With PET-OMAD-S (machine-learned potential), we obtain for PtAg3Sn4 (No. 10) a minimum optical phonon frequency ω_min at the Γ point (imaginary modes negative) of 38.93 cm^-1. Calculations on platinum ditelluride (PtTe2) (No. 164) (+1% (10-10) biaxial strain) with rev-vdW-DF2 yield a minimum optical phonon frequency ω_min at the Γ point (imaginary modes negative) of 101.8 cm^-1. Calculations on HfSSe (No. 164) (P = 8 GPa) with PBE+D3(BJ) yield a minimum optical phonon frequency ω_min at the Γ point (imaginary modes negative) of 44.55 cm^-1. With DFT (LDA), we obtain for ordered Ba0.5Sr0.5O (No. 166) (strained +2.25% in shear between [0001] and [11-20]) a minimum optical phonon frequency ω_min at the Γ point (imaginary modes negative) of 78.62 cm^-1.